First-principles data

- coincidence interface of Mo(110) with Ru(0001), 15:16 coincidence cell, rotation angle 24.7°, Ru strained by 3% and 0.9%: DFT (r2SCAN) (remark: an idealized interface) minimum interfacial Mo-Ru distance 2.43 Å